First-principles data

| Compound | Symmetry | Theory | Remark | Energy of formation [eV/atom] |
|---|---|---|---|---|
| TiNbS3Se | P3m1 | PET-OMAD-S (machine-learned potential) | doubtful: it includes the strain energy of another functional's geometry | -1.17 |